| compound | space group | case | functional | remark | result |
|---|---|---|---|---|---|
| orthorhombic Si₂CGe | Pmn2₁ | - | vdW-DF-C09 | - | D(E) averaged from about 0.2 eV below to about 0.2 eV above EF 0.033 states/eV per atom |
| rhombohedral Li₂ReCl₆ | R3̄ | two-dimensional crystal, 2L | PBE+D3(BJ) | - | highest spin magnetic moment among all atomic sites 2.202 μB |
| monoclinic Hf₃Ti₂MoN₆ | Pm | - | AM05 | doubtful: it includes the strain energy of another functional's geometry | ΔEf -1.78 eV/atom |
| monoclinic Au₅CuSn₆ | C2/m | - | r2SCAN | - | D(E) averaged from about 0.4 eV below to about 0.4 eV above EF 0.372 states/eV per atom |